First-principles data

Task: estimate the r2SCAN+rVV10 result for SnCdAg₂Se₄ in Pm, #6.
Answer: shortest Sn–Se bond length 2.52 Å, shortest Ag–Se bond length 2.57 Å and shortest Cd–Se bond length 2.57 Å